Simulation summary

Q: What does HSE06 give for an O atom (bonded to 2 Si at 1.63 to 1.67 Å with an angle of 134°; 2.9 Å from the defect's centre; 0.3 Å into the amorphous SiO2 from the interface) at a Si dangling bond (backed by two O and one Si) with added OH (charge 0; 1.6 Å into the amorphous SiO2 from the interface) in a stack of SiO$_2$/Si(110) stack (remark: one small model of the interface)?
A: The intrinsic-atomic-orbital (IAO) charge of O (ground state) is -0.91 e.